Computed values

A Bi dopant on a Si site in zincblende Ge₀.₅Si₀.₅ (ordered cell, defect charge +1) was studied in r²SCAN + T-matrix (remark: not checked against measurements; the real, disordered material conducts heat much less well), where its frequency of resonant phonon scattering equals 1.8 THz.
A Sn dopant on a Si site in 4H-SiC (P6₃mc) (4H polytype, Si(h) site, q = 0) was studied in r²SCAN + T-matrix (remark: not checked against measurements), where its frequency of resonant phonon scattering equals 4.7 THz.
Within HSE06 (partly with r²SCAN force constants) + T-matrix, P on N's site in wurtzite AlN (P63mc) (neutral) (remark: not checked against measurements) is found to have a frequency of resonant phonon scattering of 5.4 THz.
Na on B's site in BN (F-43m) (charge +1, 3 unpaired electrons) was studied in r²SCAN + T-matrix (remark: not checked against measurements; the defect's scattering is probably a little low; a weak resonance can come from the cell's size; leaves out scattering by the defect's spin or reorientation), where its frequency of resonant phonon scattering equals 5.3 THz.
An interstitial Al atom in beta-Si₃N₄ (in the q = +3 charge state) was studied in PBEsol (partly with r²SCAN force constants) + T-matrix (remark: not checked against measurements; the defect's scattering is probably a little low; a weak resonance can come from the cell's size; this method makes the pure crystal's conductivity far too high), where its frequency of resonant phonon scattering equals 3.9 THz.
A Sr dopant on a Ga site in zincblende GaAs (F-43m) (defect charge -1, Sr relaxes away from the ideal site) was studied in PBEsol (partly with r²SCAN force constants) + T-matrix (remark: not checked against measurements; the defect's scattering is probably a little low; a weak resonance can come from the cell's size; from a small supercell, whose images affect the defect strongly; rough, as an atom is too loosely held to be harmonic), where its frequency of resonant phonon scattering equals 0.90 THz.
An interstitial Au atom in diamond cubic Si (Fd-3m) (in the q = +1 charge state) was studied in PBEsol (partly with r²SCAN force constants) + T-matrix (remark: not checked against measurements; from a small supercell, whose images affect the defect strongly; rough, as an atom is too loosely held to be harmonic), where its frequency of resonant phonon scattering equals 0.40 THz.
In on Ga's site in zinc-blende GaSb (F-43m) (neutral) was studied in r²SCAN + T-matrix (remark: not checked against measurements), where its frequency of resonant phonon scattering equals 1.4 THz.
Within PBEsol (partly with r²SCAN force constants) + T-matrix, a Mo dopant on a Ga site in wurtzite GaN (P6₃mc) (defect charge +1, spin magnetic moment 2 μB) (remark: not checked against measurements; the defect's scattering is probably a little low; a weak resonance can come from the cell's size; leaves out scattering by the defect's spin or reorientation; from a small supercell, whose images affect the defect strongly) is found to have a frequency of resonant phonon scattering of 3.0 THz.
Within HSE06 (partly with r²SCAN force constants) + T-matrix, Al on In's site in zinc-blende InP (F-43m) (neutral) (remark: not checked against measurements) is found to have a frequency of resonant phonon scattering of 3.2 THz.
A Pd substitutional in diamond (C) (in the q = +2 charge state) was studied in HSE06 (partly with r²SCAN force constants) + T-matrix (remark: not checked against measurements; from a small supercell, whose images affect the defect strongly), where its frequency of resonant phonon scattering equals 5.5 THz.
Within PBEsol (partly with r²SCAN force constants) + T-matrix, a La dopant on an Al site in zincblende AlAs (F-43m) (neutral charge state) (remark: not checked against measurements; from a small supercell, whose images affect the defect strongly) is found to have a frequency of resonant phonon scattering of 0.87 THz.
Within r²SCAN + T-matrix, an In dopant on a Be site in wurtzite BeO (in the q = +1 charge state) (remark: not checked against measurements; the defect's scattering is probably a little low; a weak resonance can come from the cell's size) is found to have a frequency of resonant phonon scattering of 3.5 THz.
Within r²SCAN + T-matrix, a Si dopant on a B site in zincblende BP (in the q = +1 charge state) (remark: not checked against measurements) is found to have a frequency of resonant phonon scattering of 6.7 THz.
A Re substitutional in Ge-I (in the q = -1 charge state) was studied in PBEsol (partly with r²SCAN force constants) + T-matrix (remark: not checked against measurements; the host's gap nearly or wholly closes in this functional), where its frequency of resonant phonon scattering equals 1.6 THz.
Within PBEsol (partly with r²SCAN force constants) + T-matrix, Ni on Mg's site in MgO (Fm-3m) (neutral, 2 unpaired electrons) (remark: not checked against measurements; leaves out scattering by the defect's spin or reorientation) is found to have a frequency of resonant phonon scattering of 5.9 THz.
A Mo dopant on an Al site in corundum (Al₂O₃) (in the q = +3 charge state) was studied in HSE06 (partly with r²SCAN force constants) + T-matrix (remark: not checked against measurements; the defect's scattering is probably a little low; a weak resonance can come from the cell's size), where its frequency of resonant phonon scattering equals 4.0 THz.
A N dopant on an O site in ZnInGaO₄ (R3m) (ordered cell, site: O, coordination: 3 Ga + 1 Zn, defect charge: 0, unpaired electrons: 1) was studied in r²SCAN + T-matrix (remark: not checked against measurements; leaves out scattering by the defect's spin or reorientation; the real, disordered material conducts heat much less well), where its frequency of resonant phonon scattering equals 2.5 THz.
Interstitial Cu in cubic BAs (F-43m) (charge +1) was studied in HSE06 (partly with r²SCAN force constants) + T-matrix (remark: not checked against measurements), where its frequency of resonant phonon scattering equals 3.4 THz.
Within r²SCAN + T-matrix, a vacancy on O's site in β-Ga2O3 (C2/m) (fourfold O site, neutral) (remark: not checked against measurements; a lower structure may have been missed; this charge state may not be the stable one) is found to have a frequency of resonant phonon scattering of 2.2 THz.
Within PBEsol (partly with r²SCAN force constants) + T-matrix, an interstitial Si atom in cubic AlP (in the q = +2 charge state) (remark: not checked against measurements; the defect's scattering is probably a little low; a weak resonance can come from the cell's size) is found to have a frequency of resonant phonon scattering of 1.9 THz.
Within r²SCAN + T-matrix, Hf on Ge's site in rutile GeO2 (P42/mnm) (neutral) (remark: not checked against measurements) is found to have a frequency of resonant phonon scattering of 2.0 THz.